Simulation summary

1. Fe4ZrSc2Si4 (space group #71): r2SCAN volume 15 Å³ per atom
2. CrSbSe2 (space group #166): r2SCAN volume 24 Å³ per atom
3. Re2CuO8 (space group #2): r2SCAN+U+rVV10 volume 15 Å³ per atom
4. Cs2Pa3ReO12 (space group R-3m): r2SCAN volume 19 Å³ per atom